Calculations on InAlP2 (P-4m2) with Sn on 3.12% of the Al sites (3.4×10²⁰ cm⁻³) (ordered alloy, periodic array of neutral dopants, at the undoped r2SCAN lattice, site symmetry -42m) with DFT-r2SCAN (remark: not checked against measurements) yield a mean nearest-neighbor distance of Sn of 2.601 Å, a displacement of Sn from the lattice site of 0.00 Å, a magnetic moment per dopant of 0.82 μB and a mean nearest-neighbor distance of the replaced atom in the undoped host of 2.389 Å.
Calculations on Cu on B's site in BN (F-43m) (charge +1, spin 3/2, about Td symmetry, nucleus: N with 3 B at 1.54 Å and 1 Cu at 1.80 Å, 1.8 Å from the atom with the most spin, mean of 4 alike) with DFT-HSE06 yield a principal ¹⁴N hyperfine value (smallest in size) of -0.45 MHz, a principal ¹⁴N hyperfine value (middle in size) of -0.45 MHz, a principal ¹⁴N hyperfine value (largest in size) of 19.8 MHz and a core-polarization part of the isotropic ¹⁴N hyperfine coupling of -7.49 MHz.